First-principles data

When Al3Nb (space group I4/mmm, No. 139) (D0₂₂, uniaxial tension along [100], other stresses relaxed) is calculated with r²SCAN, the initial modulus of elasticity is 225 GPa.
We ran r²SCAN on N4Si3 (space group P31c, No. 159) (α-Si3N4 prototype, [0001] tension, other five stress components relaxed) and found that its initial modulus of elasticity is 422 GPa.
When Co (space group P63/mmc, No. 194) (tensile axis ∥ [2-1-13], all other σij = 0) is calculated with GGA-PBEsol, the initial modulus of elasticity is 326 GPa.
When ZrAl3 (space group I4/mmm) (D023 structure, in tension along [100], other stresses relaxed) is calculated with r²SCAN, the initial modulus of elasticity is 201 GPa.
When Sb2Te3 (space group R-3m, No. 166) (tetradymite structure, uniaxial tensile stress along [2-1-10]) is calculated with r2SCAN+rVV10, the initial modulus of elasticity is 57 GPa.